Q: What does r²SCANh give for Na9Ag3BiNb3O16 (R3m)?
A: The net moment is 0.00 μB per atom.